DFT results

| compound | functional | interface energy [J/m²] |
|---|---|---|
| SrVO3/AlP (110) | r2SCAN | -1.80 |
| WP2 on H-terminated diamond(001) | r2SCAN | 1.74 |
| AuGa2 on c-BN(110) | r2SCAN | 3.65 |
| Nb5Si3/CdTe (001) | r2SCAN | 0.88 |